First-principles data

Ga3Al3PAs5 (Pm), neutral Al interstitial, 24-atom cell, from the pure elements; MACE-MPA-0 (machine-learned potential); energy of formation 1.84 eV
monoclinic YAlGe₂O₇ (C2), neutral Geᵢ, 33-atom supercell, referenced to the pure elements; HSE06; energy of formation 4.54 eV
Co3NiGe8 (C2), neutral Co vacancy (site 3 of 3), 36-atom cell, from the pure elements; HSE06 (remark: doubtful: it includes the strain energy of another functional's geometry); energy of formation 0.92 eV
tetragonal hafnium niobium titanium carbide HfNbTi₃C₅ (I4mm), neutral Va_Ti (site 2 of 3), 50-atom supercell, referenced to the pure elements; PBEsol (remark: doubtful: the cell's symmetry or starting geometry may have kept it from a lower structure); energy of formation 8.83 eV
trigonal Ir-Al compound Ir₂Al₃ (P3̄m1), neutral Krᵢ, 45-atom simulation cell, Al-rich chemical potentials; r2SCAN+SOC; energy of formation 4.56 eV
Pt9InSn2 (P4/mmm), neutral Pt-on-Sn antisite, 24-atom cell, from the pure elements; PET-OMat-S (machine-learned potential); energy of formation 1.82 eV
triclinic bismuth sulfide Bi₂S₃ (P1̄), neutral Va_S (6-fold site), 30-atom simulation cell, Bi-rich chemical potentials; PBEsol; energy of formation 1.32 eV
hexagonal Sc₃Ru₃Ge₂Si (P6̄2m), neutral Va_Ru, 27-atom supercell, referenced to the pure elements; PBEsol; energy of formation 2.40 eV
tetragonal Ba₃InSe₄Cl (I4/mcm), neutral Va_In, 36-atom supercell, referenced to the pure elements; BLYP (remark: doubtful: it includes the strain energy of another functional's geometry); energy of formation 3.09 eV
orthorhombic rubidium arsenide Rb₂As₃ (Fmmm), neutral Va_As (site 2 of 2), 30-atom simulation cell, As-rich chemical potentials; r2SCAN; energy of formation 1.28 eV
triclinic titanium niobium carbide Ti₂Nb₂C₃ (P1̄), neutral Ti_Nb, 28-atom supercell, referenced to the pure elements; SevenNet-0 (machine-learned potential); energy of formation -0.57 eV
AuInSn (P63mc), neutral Sn vacancy, 24-atom cell, from the pure elements; HSE06 (remark: doubtful: it includes the strain energy of another functional's geometry); energy of formation 0.76 eV